Calculated properties

Compound & System & Theory & Remark & Result \\
\hline
gas-phase reaction TaCl4(NMe2) → TaCl4 + NMe2 & - & a collision-limit estimate on CCSD(T)//PBE0-D3(BJ) & not checked against measurements & upper bound on log10(k∞/s⁻¹) at 200 °C -15.6; upper bound on log10(k∞/s⁻¹) at 300 °C -9.6; upper bound on log10(k∞/s⁻¹) at 400 °C -5.4 \\
gas-phase reaction MoOBr3 → MoBr3 + O & - & a collision-limit estimate on ωB97M-V//PBE0-D3(BJ) & not checked against measurements & upper bound on log10(k∞/s⁻¹) at 200 °C -46.0; upper bound on log10(k∞/s⁻¹) at 300 °C -35.1; upper bound on log10(k∞/s⁻¹) at 400 °C -27.4 \\
gas-phase reaction SbH2(OEt) → SbH2 + OEt & - & a collision-limit estimate on ωB97M(2)//PBE0-D3(BJ) & not checked against measurements & upper bound on log10(k∞/s⁻¹) at 200 °C -11.4; upper bound on log10(k∞/s⁻¹) at 300 °C -6.1; upper bound on log10(k∞/s⁻¹) at 400 °C -2.4 \\
the gas-phase reaction SiF4(py) → SiF4 + pyridine & py: pyridine & a collision-limit estimate on ωB97M-V//PBE0-D3(BJ) & not checked against measurements; at the collision or kT/h limit & upper bound on log10(k∞/s⁻¹) at 200 °C 13.0 \\
gas-phase reaction SiF3(NSi2H6) → SiF3 + NSi2H6 & NSi2H6: disilylamido & a collision-limit estimate on ωB97M(2)//PBE0-D3(BJ) & not checked against measurements & upper bound on log10(k∞/s⁻¹) at 200 °C -37.9; upper bound on log10(k∞/s⁻¹) at 300 °C -27.9; upper bound on log10(k∞/s⁻¹) at 400 °C -20.8 \\
gas-phase reaction Fe(hfac)3 → Fe(hfac)2 + hfac & hfac: hexafluoroacetylacetonato & a collision-limit estimate on ωB97M(2)//PBE0-D3(BJ) & not checked against measurements; a ground state's spin is unsure & upper bound on log10(k∞/s⁻¹) at 200 °C -3.6; upper bound on log10(k∞/s⁻¹) at 300 °C 0.7; upper bound on log10(k∞/s⁻¹) at 400 °C 3.8 \\
gas-phase reaction Al(iBu)3 → Al(iBu)2 + iBu & - & a collision-limit estimate on ωB97M(2)//PBE0-D3(BJ) & not checked against measurements & upper bound on log10(k∞/s⁻¹) at 200 °C -15.9; upper bound on log10(k∞/s⁻¹) at 300 °C -9.3; upper bound on log10(k∞/s⁻¹) at 400 °C -4.7 \\
gas-phase reaction In(dmamp) → In + dmamp & dmamp: 1-dimethylamino-2-methyl-2-propoxo & a collision-limit estimate on PBE0-D3(BJ) & not checked against measurements; spin-orbit coupling is treated only roughly & upper bound on log10(k∞/s⁻¹) at 200 °C -20.9; upper bound on log10(k∞/s⁻¹) at 300 °C -14.3; upper bound on log10(k∞/s⁻¹) at 400 °C -9.6 \\